An O atom (neighbours Ga at 1.83 Å (which has 4 O), Zn at 2.03 Å (4 O), In at 2.08 Å (4 O); 2.61 Å from the defect) at interstitial H (charge -1; as H on metal; nearest metals Zn at 1.7 Å, In at 2.1 Å, Zn at 2.9 Å, In at 2.9 Å and Ga at 3.3 Å) in InGaZnO4 in a low-density amorphous state at 4.75 g/cm³ was studied in HSE06 ΔSCF on r2SCAN geometries (remark: not checked against measurements; a learned potential made the glass; usually not the lowest form at this charge; without the cell's charged background, about 0.2 eV higher per unit of positive charge), where its core-level O 1s binding-energy shift (relative to its element's mean in the defect-free film) equals -0.57 eV.
Within r2SCAN on r2SCAN+rVV10 geometries, a surface O atom (bonded to H and Si; donating an H bond to O; 1.9 Å below the adsorbate-free surface's top heavy atom) beside reacted iPrOH (split into C3H7O (on Si) and H (on O)) on dehydrated a-SiO2 surface carrying free OH groups (1.4 per nm²) alongside strained, exposed Si atoms (at a coverage of 0.69/nm²) (remark: one small patch, and a learned potential made the glass; the surface is metastable, as it has a lower form; other products may be lower) is found to have a Bader charge of O (ground state) of -1.50 e and a Bader charge of O (with the core hole, counting its charge) of -0.86 e.